DFT results

copper (Fm3̄m), Ru-Ti pair (Ru on Cu's site and Ti on Cu's site), supercell with 108 lattice sites by r2SCAN → Ru–Ti interatomic distance (most energetically favourable geometry identified) 2.34 angstrom